Simulation summary

Calculations on RuO4 adsorbed on bare Si(100), with buckled dimers (p(2×2)) (coverage 0.85 per nm², reacted: 4 of its O on 1 Si, inserted into a surface bond, and in the surface 1 Si-Si bond opened) with HSE06-D3//r²SCAN+rVV10 (remark: the same calculation in r2SCAN+rVV10 missed its lab check) yield an E$_{ads}$ for reactive adsorption from the gas phase (negative if exothermic) of -9.09 eV.

With r²SCAN-D4/SMD//B3LYP-D4, we obtain for OH⁻-mediated Si–N bond scission in the SiCN model cluster Si(NH$_{2}$)$_{3}$-NHCH$_{3}$ in water (3 added explicit waters, c(etchant) = 1 mol/L, along the associative path) (remark: this method missed its lab check) a free energy of the pre-reaction complex with respect to the isolated reactants at 25 °C of 18.9 kJ/mol, a Gibbs free energy of the first transition state (Si-O bond formation) relative to the separated reactants at 25 °C of 70.4 kJ/mol, a ΔG of the first intermediate (adduct) vs. separated reactants at 25 °C of 36.7 kJ/mol, a second-intermediate free energy referenced to the free reactants (adduct, 25 °C) of 19.6 kJ/mol and a Gibbs free energy of the product complex relative to the separated reactants at 25 °C of -35.5 kJ/mol.

With r²SCAN+rVV10//rev-vdW-DF2, we obtain for CHCHCHCHCCH* dissociation into CHCHCHCCH* and CH* on the Al-terminated θ-CuAl$_{2}$(001) surface (remark: the same calculation in rev-vdW-DF2 missed its lab check; the surface itself rearranges) an activation energy from the adsorbed reactant of 1.33 eV.

With DFT (PBEsol), we obtain for the band of the antisymmetric C-H stretch of CH3 bonded to N (the higher in wavenumber of 2 such; 2 modes per cell) at the reacting site after the step N-H* + Hf(NEtMe)4 → N-Hf(NEtMe)3* + HNEtMe on AlN(10-10), with one NH2 on each top Al and one H on each top N (0.9 nm² cell) (remark: not checked against measurements; the product may have lower forms) an out-of-plane IR intensity per cell of 1.8 km/mol.

With transition-state theory on optB88-vdW//r²SCAN+rVV10 (no better than guessing on published processes), we obtain for the initial uptake of tetrakis(dimethylamido)titanium after the inhibitor acetylacetone (enol) (100 Pa; a full layer wherever it stays) on bare Ru(0001) versus amorphous SiO2 with 4.1 OH per nm² (precursor at 10 Pa) (remark: r2SCAN+rVV10 missed its lab check on sticking probabilities; first steps on ideal surfaces, not a film's selectivity; one patch of a glass that a learned potential made; the slab has a lower form; this approach missed its lab check on selectivity; uptake on SiO2 may be too high) a log10 of the uptake rate ratio of Ru(0001) to SiO$_{2}$ at 150 °C of -4.7, a log10 of the uptake rate ratio of Ru(0001) to SiO$_{2}$ at 250 °C of -5.9 and a log10 of the uptake rate ratio of Ru(0001) to SiO$_{2}$ at 350 °C of -6.6.

Calculations on the reaction Al(C2H5)2* + CoCl2* → Al(C2H5)2Cl* + CoCl* on Al/Co-terminated CoAl(110) with rev-vdW-DF2 (remark: this method missed its lab check; the saddle has no imaginary mode on a rigid slab; close to its periodic image, so may depend on the cell's size; the saddle is only one stage's, and another may be higher; the barrier may be too low, as DFT didn't follow the whole path; DFT didn't follow the whole path) yield a barrier height from the separately adsorbed reactants of 0.51 eV.

With ωB97X-D3(BJ), we obtain for the gas-phase reaction SiCl3(CH2CH2CH3) + Si(O)(OSiH3)3 → SiCl3(CH2CH2CH2) + Si(OH)(OSiH3)3 (second reactant: a molecular model of a non-bridging oxygen, which is an Si-O radical; surface modeled: silica) a ΔS of reaction at 1 bar and 298 K of 10.0 J/(mol K) and a ZPE contribution to the enthalpy of reaction of -9.3 kJ/mol.

Calculations on Ti,C-codoped wurtzite Al$_{0.67}$Sc$_{0.33}$N with 4.17% of the cation sites occupied by Ti and 4.17% of the anion sites by C (zero external stress, random alloy modelled by one Al$_{30}$Sc$_{16}$Ti$_{2}$C$_{2}$N$_{46}$ SQS, no domain walls) with r²SCAN+rVV10 yield a clamped-ion e33 of -0.51 C/m2, an internal-strain part of the piezoelectric stress constant e33 of 3.20 C/m2 and an elastic constant C33 without internal-strain relaxation of 355 GPa.

With PBE0-D3(BJ)//ωB97X-D3(BJ), we obtain for the gas-phase abstraction CuCl + SiCl3 → Cu + SiCl4 (remark: the same calculation in ωB97M-V missed its lab check on transition metals' reaction enthalpies) an enthalpy of reaction at 298 K of -93.7 kJ/mol.

Calculations on the reaction Ru(C6H6)(tmm)* + O* → Ru(C6H6)* + CH2C(CH2)CH2O* on Ru(0001) (tmm: trimethylenemethane) with optB88-vdW//rev-vdW-DF2 (remark: this method puts whole depositions too far uphill) yield a reaction energy E$_{rxn}$, non-interacting separate adsorbates of -1.51 eV.

Calculations on SiH4 adsorbed on bare Si$_{0.5}$Ge$_{0.5}$(100) slab whose surface dimers are buckled with p(2×2) periodicity (1.22 nm² supercell, gas pressure 10 Pa) with transition-state theory on rev-vdW-DF2//r²SCAN+rVV10 (remark: not checked against measurements; one random arrangement of the alloy) yield a log10 of the equilibrium fractional coverage of the molecular (non-dissociated) precursor state at 250 °C, ignoring its reactions of -7.8.

Calculations on the gas-phase ligand exchange Al(CH3CH(CH3)O)(CH3)2 + AlCl3 → Al(CH3)2Cl + Al(CH3CH(CH3)O)Cl2 with collision theory for hard spheres 5 Å across (remark: not checked against measurements; no saddle was found, and the real rate may be far lower; the pair may be trapped as a complex) yield a log10 k$_{∞}$ at 100 °C (upper limit, k$_{∞}$ in cm³ molecule⁻¹ s⁻¹) of -9.6, a log10 k$_{∞}$ at 200 °C (upper limit, k$_{∞}$ in cm³ molecule⁻¹ s⁻¹) of -9.5, a log10 k$_{∞}$ at 300 °C (upper limit, k$_{∞}$ in cm³ molecule⁻¹ s⁻¹) of -9.5 and a log10 k$_{∞}$ at 400 °C (upper limit, k$_{∞}$ in cm³ molecule⁻¹ s⁻¹) of -9.5.